LDA run on perovskite CaTiO3 with 2 Ta for Ti and 1 Ca vacancy in 8 formula units, lowest arrangement found, stress-free, space group P1, pseudocubic axes a ≤ b ≤ c, single domain at 0 K and fixed strain (remark: the same calculation in r2SCAN+rVV10 missed its lab check; the cell is polar, so this may be a frozen ferroelectric's response; r2SCAN+rVV10 overestimates undoped CaTiO3's permittivity) finished: secant permittivity along b between ±1 MV/cm = 87.6, polarisation response to a 1 MV/cm field along b, in the less polarisable sense = 7.40 μC/cm², energy storage density at 1 MV/cm along b, in the stiffer direction = 3.54 J/cm³, induced polarization ΔP at E = 1 MV/cm in the more polarizable sense of b = 7.94 μC/cm², dielectric energy density at 1 MV/cm applied in the more easily polarised sense of the b axis = 3.87 J/cm³
PBEsol run on TiO2:Ga,Ta (rutile, 3 Ga_Ti + 3 Ta_Ti in 8 f.u.), one quasi-random cell, stress-free, space group Imm2, the ideal rutile cell's axes a ≤ b, single domain at 0 K and fixed strain (remark: the same calculation in r2SCAN+rVV10 missed its lab check; the cell is polar, so this may be a frozen ferroelectric's response; its symmetry isn't settled; undoped rutile TiO2 comes out much too soft) finished: secant permittivity along b between ±1 MV/cm = 63.3, induced polarization ΔP along b at E = 1 MV/cm = 5.52 μC/cm², b-axis energy storage density (ESD) at 1 MV/cm = 2.58 J/cm³
LDA run on perovskite SrTiO3, (110) film clamped to the lattice of SrMoO3, space group Cc, pseudocubic axes a ≤ b, single domain at 0 K and fixed strain (remark: the same calculation in r2SCAN+rVV10 missed its lab check; seems to include a switch that may be irreversible; the cell is polar, so this may be a frozen ferroelectric's response; omits the quantum motion that keeps real SrTiO3 non-polar) finished: secant permittivity along the film normal between ±1 MV/cm = 233, polarisation response to a 1 MV/cm field normal to the film, in the less polarisable sense = 12.24 μC/cm², stored energy density at an out-of-plane field of 1 MV/cm in the stiffer direction = 5.06 J/cm³
r2SCAN+rVV10 with PBEsol's Born charges and ε∞ run on a (110) superlattice of rutile TiO2 and SiO2, 1 and 1 cation planes in turn, stress-free, space group Pmm2, the ideal rutile cell's axes a ≤ b, single domain at 0 K and fixed strain (remark: this method missed its lab check; the cell is polar, so this may be a frozen ferroelectric's response; undoped rutile TiO2 comes out much too soft) finished: mean out-of-plane relative permittivity over a field sweep of ±1 MV cm⁻¹ = 24.9, out-of-plane polarisation induced by a field of 1 MV/cm = 2.12 μC/cm², capacitive energy density with an electric field of 1 MV/cm across the layers = 1.06 J/cm³
LDA run on rutile TiO2 with 1 Al for Ti and 1 interstitial H in 8 formula units, lowest arrangement found, (110) film clamped to the lattice of IrO2, space group P1, the ideal rutile cell's axes a ≤ b, single domain at 0 K and fixed strain (remark: the same calculation in r2SCAN+rVV10 missed its lab check; the cell is polar, so this may be a frozen ferroelectric's response; undoped rutile TiO2 comes out much too soft) finished: secant permittivity along the film normal between ±1 MV/cm = 75.5, polarisation response to a 1 MV/cm field normal to the film, in the less polarisable sense = 6.14 μC/cm², stored energy density at an out-of-plane field of 1 MV/cm in the stiffer direction = 3.02 J/cm³
LDA run on anatase-type TiO2 with Ti-site co-doping by 1 In and 1 P per 8 formula units, lowest-energy ordering found, stress-free Cm structure, ideal anatase setting with a ≤ b, clamped single-domain response at 0 K (remark: the same calculation in r2SCAN+rVV10 missed its lab check) finished: relative permittivity ε_r in the a direction from the D–E chord between ±1 MV/cm = 34.0, field-induced polarization along a at 1 MV/cm = 2.92 μC/cm², energy storage density at 1 MV/cm along the a axis = 1.46 J/cm³
PBEsol run on perovskite cell of 8 BaTiO3 units with 7 of its titanium atoms replaced by hafnium, single quasirandom supercell, lattice fixed at its zero-stress parameters, P4/m phase, a ≤ b ≤ c in pseudocubic notation, single-domain state at 0 K (remark: not checked against measurements; its symmetry isn't settled) finished: effective k value along c over ±1 MV/cm = 86.5, induced polarization ΔP_c (E ∥ c, 1 MV/cm) = 7.57 μC/cm², energy-storage density W at E = 1 MV/cm (E ∥ c) = 2.92 J/cm³
r2SCAN+rVV10 with PBEsol's Born charges and ε∞ run on rutile TiO2 with 2 Al for Ti and 1 O vacancy in 8 formula units, lowest arrangement found, (100) film at -2% biaxial strain, space group P1, the ideal rutile cell's axes, single domain at 0 K and fixed strain (remark: this method missed its lab check; undoped rutile TiO2 comes out much too soft) finished: secant permittivity along the film normal between ±1 MV/cm = 31.8, polarisation response to a 1 MV/cm field normal to the film, in the less polarisable sense = 2.62 μC/cm², stored energy density at an out-of-plane field of 1 MV/cm in the stiffer direction = 1.29 J/cm³
PBEsol run on Mg-substituted anatase TiO2 with 1 Mg on the Ti sublattice and 1 vacancy on the O sublattice per 8 f.u., lowest-energy ordering found, stress-free Cm structure, ideal anatase setting with a ≤ b, clamped single-domain response at 0 K (remark: the same calculation in r2SCAN+rVV10 missed its lab check; the anatase cell is probably only metastable; seems to include a switch that may be irreversible; the cell is polar, so this may be a frozen ferroelectric's response) finished: secant permittivity along b between ±1 MV/cm = 102, polarisation response to a 1 MV/cm field along b, in the less polarisable sense = 3.17 μC/cm², energy storage density at 1 MV/cm along b, in the stiffer direction = 1.48 J/cm³, induced polarization ΔP at E = 1 MV/cm in the more polarizable sense of b = 14.62 μC/cm², dielectric energy density at 1 MV/cm applied in the more easily polarised sense of the b axis = 1.77 J/cm³
PBEsol run on 8-formula-unit anatase TiO2 cell containing 1 La_Ti and 1 F_O, lowest-energy configuration found, relaxed to zero stress, space group P1, parent anatase axes with a ≤ b, single domain at 0 K and constant strain (remark: the same calculation in r2SCAN+rVV10 missed its lab check; functionals give different space groups; seems to include a switch that may be irreversible; the cell is polar, so this may be a frozen ferroelectric's response) finished: secant permittivity along b between ±1 MV/cm = 117, polarisation response to a 1 MV/cm field along b, in the less polarisable sense = 7.69 μC/cm², energy storage density at 1 MV/cm along b, in the stiffer direction = 3.34 J/cm³, induced polarization ΔP at E = 1 MV/cm in the more polarizable sense of b = 12.82 μC/cm², dielectric energy density at 1 MV/cm applied in the more easily polarised sense of the b axis = 3.63 J/cm³
r2SCAN+rVV10 with PBEsol's Born charges and ε∞ run on a (001) superlattice of perovskite SrTiO3 and SrZrO3, 1 and 1 cation planes in turn, stress-free, space group Pc, pseudocubic axes a ≤ b, single domain at 0 K and fixed strain (remark: this method missed its lab check; the cell is polar, so this may be a frozen ferroelectric's response; omits the quantum motion that keeps real SrTiO3 non-polar) finished: mean out-of-plane relative permittivity over a field sweep of ±1 MV cm⁻¹ = 50.2, polarization induced by 1 MV/cm (normal to the layers, in the stiffer sense) = 4.32 μC/cm², energy density stored at 1 MV/cm (normal to the layers, in the stiffer sense) = 2.15 J/cm³, polarization induced by 1 MV/cm (normal to the layers, in the softer sense) = 4.39 μC/cm², energy density stored at 1 MV/cm (normal to the layers, in the softer sense) = 2.17 J/cm³
r2SCAN+rVV10 with PBEsol's Born charges and ε∞ run on RP Sr4Ti3O10, (001) film at 0% biaxial strain, space group Cmce, the ideal Ruddlesden-Popper cell's axes a ≤ b, single domain at 0 K and fixed strain (remark: this method missed its lab check; its symmetry isn't settled) finished: secant permittivity along the film normal between ±1 MV/cm = 37.8, out-of-plane ΔP at 1 MV/cm = 3.25 μC/cm², energy density ∫E dP on charging to 1 MV/cm along the surface normal = 1.62 J/cm³